Ti3Sn (Cmcm) | LDA (remark: doubtful: it includes the strain energy of another functional's geometry) | ΔH$_f$: -0.34 eV atom⁻¹
orthorhombic C$_2$PbSn$_5$ (Pmm2) | PET-OMat-S (machine-learned potential) | ΔH$_f$: 0.65 eV atom⁻¹
NbWSSe3 (Pmn21), sheet, 1 layer | r2SCAN (remark: doubtful: it includes the strain energy of another functional's geometry) | ΔH$_f$: -0.84 eV atom⁻¹
rhombohedral OTi$_{12}$Zr$_6$ (R-3m) | MACE-MPA-0 (machine-learned potential) | ΔH$_f$: -0.26 eV atom⁻¹